First-principles data

Crystal  Space group  Case  Method  Remark  Result
freestanding (011)-oriented HfO₂ thin film 8 cation layers thick, cut from the ferroelectric orthorhombic Pca2_1 phase  -  polar axis c, 1×2 cell, with 3 × (OH⁻ added on the positive face and H⁺ added on the negative face) per 74 Å² cell  r2SCAN on r2SCAN+rVV10 geometries  not checked against measurements  parent-crystal ΔE vs. bulk monoclinic (P21/c) 61.7 meV per cation
antipolar orthorhombic (Pbca) ZrO2 with Ti on 6.25% of the cation sites  -  clamped to the polar phase's (111) plane at -2% biaxial strain, in its own lowest orientation, one quasi-random Zr30Ti2O64 cell  r2SCAN+rVV10  not checked against measurements  ΔE relative to the polar Pca2_1 film -20.8 meV per formula unit
diamond cubic Si  -  Au–Te complex (AuSi–TeSi), net spin 1 μB at charge 0 and 0 μB at charge -1  HSE06 hybrid DFT  such energies were too low in their lab check  E_em^vert (e⁻ capture, initial q = 0) 0.08 eV; vertical optical ionization energy, electron to the conduction band, initial charge state -1 0.37 eV; E_em^vert (h⁺ capture, initial q = -1) 0.77 eV; vertical excitation energy from the VBM to the defect level, initial charge state 0 1.06 eV
the Σ17 (530)[001] symmetric tilt grain boundary in bcc Fe  -  -  RPBE  not checked against measurements  work of separation, W_sep 3.10 J/m²
the gas-phase ion-pair formation e⁻ + BEt → B⁻ + C2H5⁺ + e⁻  -  -  ωB97M-V//ωB97X-D3(BJ)  not checked against measurements  thermochemical threshold at 0 K 11.50 eV
the gas-phase dissociation ZnS → Zn + S  -  -  ωB97M-V//ωB97X-D3(BJ)  not checked against measurements  ΔE_diss(0 K) 1.33 eV
baddeleyite (O₂Zr)  -  Cr incorporated on the Zr sublattice (CrZr), net spin 3 μB at charge -1 and 4 μB at charge -2  HSE06 hybrid DFT  one vibration describes it poorly; the host also self-traps holes; such barriers missed their lab check, and real ones can be far lower  activation barrier for capture of a hole at charge -2, Marcus model 1.09 eV
tetragonal (P42/nmc) HfO2 with Al on 6.25% of the cation sites and compensating vacancies on 1.56% of the O sites, with the dopants filling adjacent cation planes in turn, normal to the polar phase's c axis  -  stress-free, Hf30Al2O63 cell  HSE06 hybrid DFT  the same calculation in r2SCAN+rVV10 missed its lab check; the tetragonal cell is distorted, and is tetragonal only on average  mean strain-clamped static permittivity, electronic plus ionic 26.9; smallest principal value of ε_r^S (static) 18.9; middle eigenvalue of the static dielectric tensor at fixed strain 30.3; maximum principal value of the clamped static dielectric tensor (constant strain) 31.4
the gas-phase reaction SiF(CH3)3 → SiF(CH2)(CH3)2 + H  -  -  PBE0-D3(BJ)  not checked against measurements  ΔH_r(T = 298 K) 413.5 kJ mol⁻¹; ΔrS at 298 K, 1 bar 135 J/(mol K)
W  Im-3m, No. 229  Y replacing W at the peak of the γ-surface path for a 1/2[11-1] displacement on (112)  PBEsol on r2SCAN geometries  not checked against measurements  segregation energy at the site closest to the fault plane (negative = bound) -0.866 eV
Mo3 cluster on Co(0001)  -  lowest form found, unreacted with the surface  RPBE  the same calculation in r2SCAN+rVV10 missed its lab check  binding energy per atom relative to isolated adatoms (positive = bound) 0.80 eV; E_(N−1) + E_1 − E_N (adsorbed clusters and isolated adatom) 1.39 eV; energy per atom relative to the bulk metal 1.44 eV; average binding energy per atom of the supported cluster, free-atom reference (positive = bound) 4.21 eV
clean Mo(110) surface  -  N atom (bonded to 3 Si, and to Mo of the surface) of intact adsorbed trisilylamine, coverage 0.89 per nm²  RPBE ΔSCF on r2SCAN+rVV10 geometries  not checked against measurements; partly dissociated, with a bond stretched by over 18%; at best metastable, as a reacted form is lower  XPS chemical shift of N 1s vs. N bonded to 3 Si in SiH₃(NSi₂H₆)(g) (adsorbate-free surface work function added) -1.95 eV
amorphous gallium zinc oxide with an atomic Ga:Zn ratio of 2:1  -  O atom (bonded to 2 Ga and 1 Zn; 2.98 Å from the defect) at an O vacancy (charge 0; the missing O was bonded to 3 Ga; nearest metals Ga at 1.4 Å, Ga at 1.6 Å, Ga at 2.3 Å, Ga at 3.4 Å and Zn at 3.4 Å)  r2SCAN meta-GGA  not checked against measurements; a learned potential made the glass; with the core hole its sign may differ  initial-state O 1s core-level binding energy shift relative to the O average in the defect-free film -0.78 eV; ΔE_B(O 1s, initial state) with respect to the same site in the defect-free cell -0.26 eV
Σ7 (321)[-111] symmetric tilt grain boundary in fcc Rh  -  -  RPBE  the same calculation in r2SCAN missed its lab check  E_GB 1.233 J/m²
pristine TiN(100) against an amorphous SiO₂ surface carrying 4.1 OH groups per nm²  -  initial uptake of bis(cyclopentadienyl)ruthenium after the inhibitor bis(dimethylamino)dimethylsilane (100 Pa; a full layer wherever it stays), precursor at 10 Pa  transition-state theory on r2SCAN+rVV10 (no better than guessing on published processes)  this method missed its lab check on sticking probabilities; first steps on ideal surfaces, not a film's selectivity; one patch of a glass that a learned potential made; the limits are for a further step that takes 1 s or no time; the slab has a lower form; this approach missed its lab check on selectivity; uptake on SiO2 may be too high; uptake on TiN(100) is rough  log₁₀ of uptake rate on TiN(100) over SiO₂ (lower limit, 150 °C) 9.5; log₁₀ of uptake rate on TiN(100) over SiO₂ (lower limit, 250 °C) 7.5; log₁₀ of uptake rate on TiN(100) over SiO₂ (lower limit, 350 °C) 10.0; log10 of the TiN(100)/SiO₂ uptake rate ratio, upper limit, at 150 °C 12.8; log10 of the TiN(100)/SiO₂ uptake rate ratio, upper limit, at 250 °C 10.2; log10 of the TiN(100)/SiO₂ uptake rate ratio, upper limit, at 350 °C 14.1
gaseous SiMe(SH)  -  name: methyl(sulfanyl)silicon  ωB97X-D3(BJ)  -  interatomic distance d(Si-C) 1.898 Å; interatomic distance d(Si-S) 2.123 Å; bond angle ∠(C–Si–S) 96 deg